Computed values

monoclinic HfO2 in P21/c, interstitial C, net spin 1 μB at charge -3 and 0 μB at charge -4, in a metastable form at charge -3 | HISS (remark: one charge is never the lowest (negative U); the same atoms are lower as another defect; an unsure charge correction) | ΔQ (-3/-4): 4.00 amu^½ Å | max. atomic displacement, -3/-4: 0.26 angstrom
excess hydrogen atom in a-W₂N, without zero-point correction, top of the lowest-barrier long-range migration path in one cell, tungsten neighbors at 1.77, 1.83 and 1.86 Å | PBEsol on rescaled r²SCAN geometries (remark: not checked against measurements; for H in metallic glasses such barriers are mostly above the measured ones; a learned potential made the glass) | permeation activation energy EP per atom with respect to H₂ gas: 0.72 eV
cobalt in P6₃/mmc, (0001) cleavage with H occupying interstitial sites on the fracture plane, 19.12 H atoms/nm² (1 per primitive in-plane cell), charge-neutral supercell, cleaved between atomic layers 1.98 Å apart | RPBE on rescaled PBEsol geometries | segregation energy per H atom from the bulk to the relaxed fracture surface (negative for an embrittler): -0.56 eV | relaxed (W_sep − W_sep,pure)/W_sep,pure: -43.3 %
gas-phase dissociation SnCl4(PH3)⁻ → SnCl3(PH3)⁻ (as loosely held pieces) + Cl | ωB97M-V//ωB97X-D3(BJ) (remark: not checked against measurements) | energy of dissociation at 0 K: 1.81 eV
(Mg, Ti)-codoped w-AlN with Mg on 8.33% and Ti on 8.33% of cation sites, (0001) film, 0% epitaxial strain, one Al₄₀Mg₄Ti₄N₄₈ SQS supercell | PBEsol (remark: the same calculation in r2SCAN+rVV10 missed its lab check) | squared thickness-mode coupling factor k_t²: 11.2 %
the gas-phase dissociation YCl2Br → YCl2 + Br | ωB97M-V//ωB97X-D3(BJ) (remark: not checked against measurements) | bond dissociation energy D_0: 4.61 eV
diamond cubic silicon in Fd3̄m, substitutional S atom next to a substitutional Al atom, charge 0, spin 1/2, about Cs symmetry, nucleus: Si with 4 Si at 2.35 to 2.36 Å, 3.66 Å from the atom with the most spin | DD-PBE0 on HSE06 geometries (remark: the isotropic part lacks core polarization) | isotropic hyperfine constant a(²⁹Si): -18.1 MHz | axial spin-dipolar term b of the ²⁹Si A-tensor (A∥ = a_iso + 2b): -1.16 MHz
Sc(C₂H₄)Cl₂ adsorbed on Al₃Sc(111) exposing both Al and Sc atoms | rev-vdW-DF2 (remark: this method missed its lab check) | formation energy relative to Sc(s), CH₄(g), HCl(g) and H₂(g): -3.44 eV
gaseous Pd(allyl)2, name: bis(allyl)palladium | ωB97X-D3(BJ) | net Hirshfeld charge on the Pd atom: 0.54 e | Hirshfeld charge on each allyl ligand: -0.27 e
NHNH on Mo(111) | optB88-vdW//rev-vdW-DF2 (remark: the same calculation in rev-vdW-DF2 missed its lab check on binding energies) | adsorption free energy in the harmonic approximation at 200 °C and 10 Pa: -1.72 eV | adsorption free energy in the harmonic approximation at 300 °C and 10 Pa: -1.46 eV | adsorption free energy in the harmonic approximation at 400 °C and 10 Pa: -1.21 eV
Cl dopant at the O site of amorphous In-Zn-O with cation ratio In:Zn = 1:2, at an O site originally bonded to Zn at 2.02 Å, In at 2.09 Å, In at 2.13 Å, Zn at 2.22 Å, Fermi level at the conduction band minimum, against ½Cl2 and ½O2 | HISS (remark: a learned potential made the glass; not checked against measurements; one site in one model; may include the glass's own relaxation) | ΔEf (charge +1): 1.95 eV
the aqueous equilibrium [Cu(NH2OH)(H2O)5]²⁺ ⇌ [Cu(NH2OH)(OH)(H2O)3]⁺ + H2O + H⁺, ligand, in any protonation state: hydroxylamine | r²SCAN-D4/SMD//B3LYP-D4 with no outer waters and a literature proton hydration energy (remark: the same calculation in ωB97M-V/SMD missed its lab check; the method's mean absolute error on like measurements is 4.0 log units) | ionisation constant pKa at 25 °C: 2.5
hydroxylated α-Al2O3(0001), with 15.3 bridging OH per nm², C atom (in C12H30HfN3; bonded to 3 H and C; one of 6 alike) of the adsorbed product of the step O-H* + Hf(NEt2)4 → O-Hf(NEt2)3* + HNEt2, coverage 0.73 per nm² | r²SCAN on r²SCAN+rVV10 geometries (remark: the product may have lower forms) | initial-state Bader charge of C (no core hole): 0.07 e | QTAIM charge of C in the presence of the core hole, including the hole's charge: -1.08 e | ΔN_Bader of the adsorbate (core-hole state minus ground state, overestimates charge transfer): 0.12 | initial-state ΔBE(C 1s) range across like atoms (max − min): 0.22 eV
atomic Cl adsorbed on fluorinated β-Ga2O3(010), with 2.9 terminal F and 8.7 bridging F per nm², coverage of 0.73 nm⁻² | rev-vdW-DF2//r²SCAN+rVV10 (remark: not checked against measurements; the surface is metastable, as it has a lower form) | Ead (negative values indicate attraction to the surface): -0.93 eV | E_ads (vs. ½ Cl₂): 0.49 eV
amorphous Si₃N₄ with surface densities of 4.3 NH₂ and 4.3 NH per nm², reaction N-H* + Hf(NMe2)4 → N-Hf(NMe2)3* + HNMe2 (Hf(NMe2)4 = tetrakis(dimethylamido)hafnium) at a full inhibitor layer of pivalic acid (bound by tBuCOOH + NH2* → C5H9O2* + NH3; 3.4 per nm²), less one molecule per cell,, in-plane cell area 1.16 nm², pressure of the gas 10 Pa | transition-state theory on optB88-vdW//r²SCAN+rVV10 (remark: not checked against measurements; its edge-sharing tetrahedra may be unusually reactive; one patch of a glass that a learned potential made; the slab has a lower form; with estimated vibrations) | Arrhenius activation energy referenced to the adsorbed state at 250 °C: 2.55 eV | log10[k(250 °C)/s⁻¹] for the adsorbed precursor state reacting: -16.0 | log10(k_rev/s⁻¹) at 250 °C: 10.0 | log10 of the probability of reaction per gas-surface collision at 250 °C: -25.8
zinc-blende GaAs in F-43m, N on As's site next to a vacancy of Ga, charge -2, spin 1/2, about C1 symmetry, nucleus: Ga with 4 As at 2.46 to 2.50 Å, 2.47 Å from the atom with the most spin | r²SCAN on HSE06 geometries (remark: the isotropic part lacks core polarization; in a test radical the isotropic part was over 25% off the all-electron value) | ⁶⁹Ga isotropic hyperfine coupling: 27.2 MHz | dipolar hyperfine coupling T(⁶⁹Ga) (A∥ = A_iso + 2T): 9.99 MHz
unsupported 5-cation-layer (111) slab cleaved from ferroelectric o-Hf₀.₅Zr₀.₅O₂ (Pca21), bare slab strained biaxially to -1.5%, with c as the polar axis and Hf planes alternating with Zr planes | r²SCAN+rVV10 (remark: the same calculation in HSE06 missed its lab check; the k-mesh can miss a band edge) | IP (bulk VBM, P⁺ surface): 6.31 eV | bulk-based ionization potential (IP) of the negative polar face: 8.47 eV
the aqueous cleavage of the Si-O bond of Si-OH at a corner of the cage Si4O6, whose other corners bear H (a cluster model of SiO2) by F⁻, 3 further explicit waters, etchant at 1 mol/L, associative path | r²SCAN-D4/SMD//B3LYP-D4 (remark: this method missed its lab check) | free energy of the pre-reaction complex with respect to the isolated reactants at 25 °C: 4.5 kJ mol⁻¹ | activation free energy from the separated reactants to the first transition state (Si–F bond formation) at 25 °C: 28.8 kJ mol⁻¹ | G(first intermediate, adduct) − G(separated reactants) at 25 °C: -4.9 kJ mol⁻¹ | ΔG_TS2 relative to the free reactants (Si-O bond forming, T = 25 °C): 15.8 kJ mol⁻¹ | second-intermediate free energy referenced to the free reactants (adduct, 25 °C): 7.5 kJ mol⁻¹ | G(TS3, 3 H transfers) − ΣG(isolated reactants) at 25 °C: 27.0 kJ mol⁻¹
dehydrated amorphous SiO₂ with strained, exposed Si sites and 1.4 free OH/nm², N atom (bonded to 2 C and Si, and to Si of the surface) of intact adsorbed SiH3(NiPr2), surface coverage 0.69 nm⁻² | r²SCAN ΔSCF on r²SCAN+rVV10 geometries (remark: its lab check passed, but had no case like this; one small patch, and a learned potential made the glass; the surface is metastable, as it has a lower form; at best metastable, as a reacted form is lower) | N 1s BE (vs. E_vac of the adsorbate-free surface, one-point calibration to experiment): 405.68 eV
gaseous InCl2(Me-amd), name: dichloro(N,N'-dimethylacetamidinato)indium | ωB97M-V without VV10//ωB97X-D3(BJ) | dipole moment: 6.57 D
the gas-phase reaction BiCl3 → BiCl2 + Cl | a collision-limit estimate on r²SCAN-D4//PBE0-D3(BJ) (remark: not checked against measurements) | upper limit of log10 k∞ (k∞ in s⁻¹) at 200 °C: -16.6 | upper limit of log10 k∞ (k∞ in s⁻¹) at 300 °C: -10.8 | upper limit of log10 k∞ (k∞ in s⁻¹) at 400 °C: -6.7
bare (100) face of TiN, reaction [C4H7O]* + Hf(NMe2)4 → NMe2* + [C4H7O]Hf(NMe2)3* (Hf(NMe2)4 = tetrakis(dimethylamido)hafnium) at a full inhibitor layer of butanal (bound by butanal → C4H7O* + ½ H2; 5.6 per nm²), less one molecule per cell,, in-plane cell area 1.78 nm², pressure of the gas 10 Pa | transition-state theory on optB88-vdW//r²SCAN+rVV10 (remark: not checked against measurements; an unconfirmed saddle; the product can fall back, so it assumes a further step that takes 1 s; with estimated vibrations) | base-10 logarithm of the per-site net rate in s⁻¹ at 150 °C, assuming no competing reactions: -27.3 | base-10 logarithm of the per-site net rate in s⁻¹ at 250 °C, assuming no competing reactions: -26.1 | base-10 logarithm of the per-site net rate in s⁻¹ at 350 °C, assuming no competing reactions: -25.3
Al(CH₃CH(CH₂)CH₃)3F adsorbed on the Al/Rh-terminated RhAl(110) surface | rev-vdW-DF2 | smallest bond length between H of the adsorbate and Rh of the surface: 1.92 angstrom | smallest bond length between F of the adsorbate and Al of the surface: 1.84 angstrom | max. Al-C bond length (adsorbate): 2.05 angstrom | d_max(C-C) within the adsorbate: 1.54 angstrom | C–H bond length in the adsorbate: 1.15 angstrom | Al–F bond length in the adsorbate: 1.85 angstrom
Al3 N4 Y1 in Cm, Zr substitutional on Al, chemically ordered alloy, 2a site, 4 N neighbors, mean bond length 1.95 Å | DD-RSH-CAM (remark: less sure for a partly filled d or f shell; this method missed its lab check) | E(+/0) - E_VBM: 4.01 eV | E_CBM - E(+/0): 0.26 eV
Si-doped m-ZrO₂ (P21/c), 12.5 cat% Si, zero pressure, one Zr₂₈Si₄O₆₄ SQS | r²SCAN+rVV10 (remark: the monoclinic phase is strongly distorted; a more distorted form of the stress-free monoclinic phase is lower) | β angle: 96.3 degrees | cell volume normalized per cation site: 34.38 Å³
V_N defect in the interface region of Si₃N₄ on Si(001), a-Si₃N₄ side, 1.6 Å from interface 2, site with 3 Si nearest neighbors | HSE06 (remark: one site in one model; this method missed its lab check) | effective U for charge state 0: -0.28 eV
amorphous 4:1:1 indium-gallium-zinc oxide, O atom (neighbours Ga at 1.79 Å (which has 4 O), Zn at 1.90 Å (4 O), In at 2.06 Å (6 O)), sample 1, generated by quenching, no defect introduced, smeared by 1 eV, energy axis anchored to the peak position measured for ZnO | r²SCAN with half a core hole (remark: such values missed their lab check; a learned potential made the glass) | O K-edge onset energy (σ = 0.25 Mb): 532.47 eV | intensity-weighted mean energy of the O K-edge absorption (528–548 eV): 539.11 eV | X-ray absorption peak energy Ep (O K edge, 1st of 3 peaks): 534.6 eV | E_peak (O K-edge XAS, 2nd of 3 peaks): 539.1 eV | O K-edge absorption peak energy (3rd of 3 peaks): 543.1 eV
polar orthorhombic ZrO₂ (space group Pca2_1) with 6.25% of the cations replaced by Y and 6.25% by Ta, (001)-oriented film at +2% epitaxial strain, biaxial, one Zr₂₈Y₂Ta₂O₆₄ special quasirandom structure, uniform switching in which polar layers become spacers and vice versa | r²SCAN+rVV10 (remark: this method missed its lab check; the path passes a structure below both polar states; real films switch at far lower fields) | homogeneous-switching coercive field from the path's steepest slope, forward: 20.4 MV/cm | ideal coercive field from the steepest point of the switching energy profile, backward: 25.3 MV/cm
clean (010) face of orthorhombic NiSi (Pnma, shortest axis b), O atom (in Cl3OW; bonded to W, and to Si of the surface) of reacted WOCl4 (split into Cl3OW (on Ni and Si) and Cl (on Si)), surface coverage 0.89 nm⁻² | r²SCAN+rVV10 (remark: the thin slab distorts; the surface is metastable, as it has a lower form; other products may be lower) | O–W bond length: 1.87 angstrom | adsorbate–surface O–Si bond length: 1.68 angstrom | z coordinate relative to the highest non-hydrogen atom of the slab without adsorbate: 1.5 angstrom
bare Cu(111), reaction Hf(NMe2)4 → Hf(NMe2)3* + NMe2* (Hf(NMe2)4 = tetrakis(dimethylamido)hafnium) at a full inhibitor layer of methanethiol (bound by MeSH → CH3S* + ½ H2; 6.1 per nm²), less one molecule per cell,, 1.48 nm² cell | r²SCAN+rVV10 (remark: the inhibitors move aside, over an unknown barrier) | atoms-in-molecules (AIM) charge of the reacting Cu atom at the transition state: 0.15 e | atoms-in-molecules (AIM) charge of the reacting Hf atom at the transition state: 2.38 e | atoms-in-molecules (AIM) charge of the reacting N atom at the transition state: -1.13 e
Sc in place of Al paired with a vacancy of N at the 180° domain wall on (21-30) in wurtzite AlN, an IDB* with a kink every 2½ cells, whose step moves those kinks, charge +1, defect at (0.333, 0.667, 0) and (0.333, 0.667, -0.5) of the non-polar parent's cell, one defect per 82 Å² of wall | HSE06 on r²SCAN+rVV10 geometries (remark: not checked against measurements) | activation energy for motion of an equal area of pristine domain wall: 1.011 eV
GaN in the flat-layer P6_3/mmc-type hexagonal structure (planarity imposed), 16.7% of cation sites occupied by Gd, in-plane cell vectors of the wurtzite phase's (0001) plane scaled by -3% biaxial strain, one special quasi-random Ga₄₀Gd₈N₄₈ cell | r2SCAN (remark: not checked against measurements) | relative energy with respect to the wurtzite film: 515.3 meV per formula unit